According to r2SCAN, the (10-2) surface of CuGa8(BF4)7F4 (P1) (remark: perhaps lowered by a distortion) has a surface energy of 0.13 J/m2.

According to r2SCAN, CaCu₂In (Pmma, #51) has a volume of 19.1 Å³/atom.

According to HSE06, ZrGe2O6 (P-31m) has a volume of 10.4 Å³/atom.

At the r2SCAN+rVV10 level, the (101) surface of Co4Pt (I4/m) shows a work function of 4.39 eV.

According to r2SCAN, lanthanum monogermanide (LaGe) (Cmcm, #63) has a density of 6.52 g/cm³, an energy above competing phases of -12 meV/atom, a cohesive energy of 4.85 eV/atom and a states at Fermi level of 0.63 per eV per atom.

At the r2SCAN+rVV10 level, Mg8Cd16Zn7MoSe32 (C2) shows a bulk modulus of 55 GPa.

According to r2SCAN, HoTi₂Al₄ (I4/mmm, #139) (remark: 4f moments left out) has a magnetic moment of 0.00 μB/atom.

At the r2SCAN level, an isolated Cu solute atom in Ir₂Si (Pnma, #62) shows a heat of solution of Cu of 0.39 eV, a heat of solution of Cu at saturation of 0.39 eV, a change of volume by one atom of Cu of -1.4 Å³ and an excess of the heat at saturation over that from the element of 0.00 eV.

At the HSE06 level, HgCd3Se4 (P-43m) shows an energy of the cheapest swap of two unlike atoms of -0.01 eV.

According to PET-MAD, on structures that it relaxed and DFT didn't, a (1 3 1)-oriented Zr₆C₅O surface (C2/m, #12) (remark: on (131), O next to Zr, H to C) has an energy of H2O's fragments side by side by a learned potential, which relaxed the structures of -1.47 eV.

At the r2SCAN level, YAg₂ (I4/mmm, #139) shows a theoretical band gap of 0.00 eV.

According to r2SCAN, an isolated B solute atom in Ta₃C (R3̄m, #166) has a heat of solution of B on C's site of -1.48 eV, a heat of solution of B on C's site at saturation of 0.38 eV and a change of volume by one atom of B on C's site of 1.6 Å³.

According to the study of adsorption in HSE06 (starting from r2SCAN's structures), a (0 1 0)-oriented Ba₂Pd₅Sn₃ surface (Ibam, #72) has an adsorption energy of H by HSE06 of -0.526 eV, an adsorption energy of CO by HSE06 of -1.33 eV and an adsorption energy of H less that of CO by HSE06 of 0.81 eV.

According to r2SCAN+rVV10, TiSn₂O₄ (P4₂/mbc, #135) has an electrons' distance to the next band at their edge of 0.15 eV, a holes' least distance to the next band, among the states near their edge of 0.00 eV, a hole mass in the lightest direction of 0.99 mₑ, a hole mass in the heaviest direction of 1.58 mₑ, a distance from the holes' edge to the other spin's of 0.00 eV and a holes' distance to the next band at their edge of 0.27 eV.

At the PBEsol level, Mg₂IrSn (P6₃/mmc, #194) shows a shear modulus of 47 GPa and a Young's modulus of 122 GPa.

According to r2SCAN, La₂InN (Cmcm, #63) has a formation energy of -1.07 eV/atom.